compound  symmetry  system  functional  remark  electron effective mass m* [m0]  experiment
Pb$_{5}$SSe$_{4}$  Immm  uniaxial [001] strain of +1.2%  DFT-r2SCAN  -  0.16  -
K$_{2}$SeOF$_{4}$  Cmcm  -  DFT-PBE  -  2.46  -
3C-carborundum  F-43m  -  SCAN  -  0.29  electron mass 0.32 m_e (3C, conductivity)
SrRbBr$_{2}$I  P4/mmm  -  DFT-PBEsol  -  0.37  -
GaInS$_{2}$  -  2D form, lattice parameters set to InGaSe$_{2}$ values  DFT (LDA)  -  0.20  -
MgGeN$_{2}$ (magnesium germanium nitride)  P2$_{1}$/c  -  revTPSS  -  0.24  -
HfBi$_{2}$MgO$_{6}$  R3  -  DFT (LDA)  -  0.71  -
In2AlN3  Cmc21  -2.4% biaxial strain in the (100) plane  GLLB-SC  -  0.17  -
Na$_{2}$O (disodium oxide)  Pnma  uniaxial [100] strain of +2%  DFT-r2SCAN  -  0.35  -
SnSi$_{4}$C$_{5}$  R3m  -  GFN1-xTB (tight binding)  -  0.66  -
BaHI (barium hydride iodide)  P4/nmm  under +3.38% shear between [100] and [001]  LDA (VWN)  -  0.45  -
SnO2  I4/m  +0.8% uniaxial strain along [001]  DFT-PBE  -  0.29  unstrained SnO2 (P42/mnm): electron mass 0.3 m_e (density-of-states)
Zn$_{5}$Cd$_{2}$MgTe$_{8}$  P3m1  -  DFT-PBEsol  -  0.08  -
AlInSb$_{2}$  P-4m2  uniaxial [100] strain of +1%  mBJ  doubtful  0.08  -
Ge$_{2}$ZnO$_{3}$  C2/m  -  LAK  -  0.89  -
Sn$_{2}$NiPtZr$_{2}$  R3m  -  mBJ  -  0.89  -
AlB$_{3}$N$_{4}$  Imm2  at a pressure of 4 GPa  PBE+D4  -  0.49  -
ordered Ba0.5Ca0.5TiO3  No. 123  +0.5% uniaxial strain along [110]  DFT-PBEsol  -  0.56  -
Na$_{3}$YF$_{6}$ (trisodium yttrium hexafluoride)  Fm-3m  -  DFT-PBEsol  -  0.60  -
Ga$_{2}$In$_{4}$P$_{3}$As$_{3}$  Cm  -  DFT-PBE  doubtful: the gap is so narrow that the bands may be inverted  0.03  -
PF$_{5}$ (phosphorus(V) fluoride)  P6$_{3}$/mmc  under +6.75% shear between [1-100] and [0001]  r²SCAN+D3(BJ)  -  0.69  -
TaScBa$_{2}$O$_{6}$  Pmm2  uniaxial [100] strain of +3%  DFT-r2SCAN  doubtful  0.54  -
Hf$_{2}$Li$_{2}$O$_{5}$  P4/mmm  -  DFT-PBE  -  0.52  -
Sn$_{2}$HfGeO$_{8}$  Cmm2  -  LDA+U  -  0.26  -